HgSnSTe (P4/mmm) | PBE | lowest optical phonon frequency at Γ (imaginary shown as negative): -113.9 cm^-1
Li3AgO3 (P42/mnm) | LDA+U | lowest optical phonon frequency at Γ (imaginary shown as negative): 83.86 cm^-1
TaTiSi2 (Cmmm) | PET-OMAD-S (machine-learned potential) | lowest optical phonon frequency at Γ (imaginary shown as negative): -56.31 cm^-1
ordered Mg0.5Zn0.5Se (R-3m), at 1 GPa | PET-MAD-S 1.6 (machine-learned potential) | lowest optical phonon frequency at Γ (imaginary shown as negative): 69.51 cm^-1
CdZnS2 (R3m) | PET-MAD-S 1.6 (machine-learned potential) | lowest optical phonon frequency at Γ (imaginary shown as negative): 52.95 cm^-1
MgCd2ZnS4 (Pmmm) | SevenNet-0 (machine-learned potential) | lowest optical phonon frequency at Γ (imaginary shown as negative): -92.22 cm^-1
MoSiC2 (P3m1) | PET-MAD-S 1.6 (machine-learned potential) | lowest optical phonon frequency at Γ (imaginary shown as negative): 55.60 cm^-1
Be (P63/mmc), ε_biax = +0.8% in the (0001) plane | PET-OMAD-S (machine-learned potential) | lowest optical phonon frequency at Γ (imaginary shown as negative): 464.8 cm^-1
epsilon-Ti2N (P42/mnm), -1.5% uniaxial strain along [100] | GFN1-xTB (tight binding) | lowest optical phonon frequency at Γ (imaginary shown as negative): 140.6 cm^-1
TiWN2 (Pmm2) | PBEsol (remark: doubtful: differences from other cells or methods may come from unequal k-meshes, smearings or other settings) | lowest optical phonon frequency at Γ (imaginary shown as negative): 245.8 cm^-1
BaTiO3 (Pm-3m), on the lattice of SrTiO3 | PBE | lowest optical phonon frequency at Γ (imaginary shown as negative): -98.64 cm^-1
TiGa3 (Pm-3m) | PET-OMat-S (machine-learned potential) | lowest optical phonon frequency at Γ (imaginary shown as negative): 134.5 cm^-1
PbCdI4 (P3m1), +3.6% biaxial (0001) strain at constant perpendicular cell length | PBE+D3(BJ) | lowest optical phonon frequency at Γ (imaginary shown as negative): 12.99 cm^-1
Al3As2Sb (P3m1), ε_biax = +1.5% in the (10-10) plane | PET-OMat-S (machine-learned potential) | lowest optical phonon frequency at Γ (imaginary shown as negative): 52.59 cm^-1
ordered Sc0.5Al0.5N (P4/mmm) | PBEsol | lowest optical phonon frequency at Γ (imaginary shown as negative): 193.0 cm^-1
ordered Ge0.5Si0.5C (R3m) | BLYP | lowest optical phonon frequency at Γ (imaginary shown as negative): 210.2 cm^-1
TaSi4C5 (Imm2) | PET-MAD-S 1.6 (machine-learned potential) | lowest optical phonon frequency at Γ (imaginary shown as negative): 139.3 cm^-1
SiGe (Cm), +1.6% biaxial strain in the (010) plane, other dimensions held | MACE-MPA-0 (machine-learned potential) | lowest optical phonon frequency at Γ (imaginary shown as negative): 101.5 cm^-1
hcp Mg, ε_biax = -1.5% in the (10-10) plane | PET-OMAD-S (machine-learned potential) | lowest optical phonon frequency at Γ (imaginary shown as negative): 129.3 cm^-1
MnFeCo2Ni4 (Pmm2) | MACE-MPA-0 (machine-learned potential) | lowest optical phonon frequency at Γ (imaginary shown as negative): 134.8 cm^-1
EuGeP2 (P3m1) | PET-OMat-S (machine-learned potential) | lowest optical phonon frequency at Γ (imaginary shown as negative): 28.07 cm^-1
C (Fd-3m), -1% uniaxial strain along [001] | LDA | lowest optical phonon frequency at Γ (imaginary shown as negative): 1333 cm^-1
Mg2ZrTiO6 (Fm-3m) | MACE-MPA-0 (machine-learned potential) | lowest optical phonon frequency at Γ (imaginary shown as negative): -297.5 cm^-1
La2O3 (P-3m1), +2.4% biaxial strain in the (10-10) plane, other dimensions held | LDA | lowest optical phonon frequency at Γ (imaginary shown as negative): 100.2 cm^-1